DFT results

| compound | space group | case | functional | remark | result |
|---|---|---|---|---|---|
| zinc-blende ZnTe | - | Zr_Zn defect | r2SCAN+rVV10 | - | Q_Bader(Zr), q = +2 1.77 e; Q_Bader(Zr), q = +1 1.57 e; Q_Bader(Zr), q = 0 1.37 e; Q_Bader(Zr), q = -1 1.15 e |
| hexagonal La2O3 | P-3m1 | Mn_La defect, spin state with total moment 4 μB for defect charge 0 and 5 μB for defect charge -1 | DD-r2SCAN | the carrier changes its orbital on the way; one vibration describes it poorly; such barriers missed their lab check, and real ones can be far lower | ΔE_b for electron capture, q = 0 (classical, from potential energy curves along the configuration coordinate) 0.22 eV; ΔE_b for e⁻ capture (Marcus), initial charge state 0 0.16 eV |
| a Ge dangling bond (backed by two Si and one Ge) near the interface of SiO2 on relaxed Si0.5Ge0.5(001) | - | 0.9 Å into the Si0.5Ge0.5 from interface 1 | TASK | one site in one model; shallow levels aren't counted | thermodynamically stable charge state for E_F at the Si0.5Ge0.5 valence band maximum 0.00 e; q (E_F at Si0.5Ge0.5 CBM) -1 e |
| ferroelectric orthorhombic HfO2 | - | Va_O-Va_O associate, most stable geometry for each charge state | HSE06 | its two charges lie on unlike sites or axes; not checked against measurements | transition level ε(0/2-) measured from the VBM 5.18 eV; linear pressure coefficient of ε(0/-2) − E_VBM 11 meV/GPa; linear pressure coefficient of E_CBM − ε(0/-2) -3 meV/GPa |
| solution equilibrium F^- + [ZrF(H2O)7]^3+ <=> [ZrF2(H2O)6]^2+ + H2O with water as the solvent | - | - | LC-ωPBE-D3(BJ)/SMD//B3LYP-D4 with no outer waters | the same calculation in ωB97M-V/SMD missed its lab check; the method's mean absolute error on like measurements is 8.8 log units | log10 of the stability constant at 25 °C 26.3 |
| zinc-blende GaSb | - | In_Ga defect, 1 × 10²⁰ neutral defects per cubic centimeter | HSE06 (partly with r2SCAN force constants) + T-matrix and Boltzmann transport | the same calculation in r2SCAN missed its lab check | phonon thermal conductivity at 300 K with the defect's mass mismatch but unchanged force constants 35.4 W m⁻¹ K⁻¹; lattice thermal conductivity at 300 K with defect scattering from force-constant changes only 36.0 W m⁻¹ K⁻¹ |
| clean anatase TiO2(101) surface | - | N atom (in C6H18HfN3; bonded to 2 C and Hf, and to Ti of the surface; one of 2 alike) of the adsorbed product of the step Hf(NMe2)4 → Hf(NMe2)3* + NMe2*, 0.86 nm⁻² coverage | PBEsol ΔSCF on r2SCAN+rVV10 geometries | not checked against measurements; the product may have lower forms | N 1s binding energy shift relative to N bonded to 2 C and one Hf in gas-phase TDMAH 0.49 eV |
| cubic Sc2O3 | - | As_i defect, Δμ_i = 0 for all elements, relative to the elemental phases | r2SCAN with HSE06 band edges | a lower state may be missing; not checked against measurements | formation energy with the Fermi level at midgap 5.09 eV; stable charge state q at midgap E_F 1 e |
| a free-standing (101) film of 12 cation layers cut from polar orthorhombic (Pca21) ZrO2 | - | polar axis c, with 1 × (OH⁻ added on the positive face and H⁺ added on the negative face) per 37 Å² cell | r2SCAN+rVV10 | not checked against measurements | γ_surf (mean of both faces, relative to the crystal and free H2O at 0 K) 1.4 J/m^2; excess energy over the bulk monoclinic (P21/c) polymorph and free H2O molecules at 0 K 304.6 meV per cation; energy of the parent bulk crystal relative to the bulk monoclinic (P21/c) phase 34.8 meV per cation |
| gas-phase reaction AsCl3 → AsCl2 + Cl | - | - | a collision-limit estimate on PBE0-D3(BJ) | not checked against measurements | log10 of the upper-bound first-order rate constant (s⁻¹) in the high-pressure limit at 200 °C -16.9; log10 of the upper-bound first-order rate constant (s⁻¹) in the high-pressure limit at 300 °C -11.0; log10 of the upper-bound first-order rate constant (s⁻¹) in the high-pressure limit at 400 °C -6.8 |
| monoclinic (P21/c) HfO2 where La and Gd occupy 3.12% and 3.12% of the cation sites and compensating vacancies occupy 1.56% of the O sites | - | 0 GPa, Hf30LaGdO63 quasirandom supercell, single configuration | r2SCAN+rVV10 | - | β angle 98.9 °; cell volume divided by the number of cation sites 34.74 Å3 |
| c-In2O3 | - | N_O-Zn_In associate, C1 geometry, q = +1 | HSE06 at r2SCAN's lattice | - | d(N–O) at the defect 1.364 angstrom |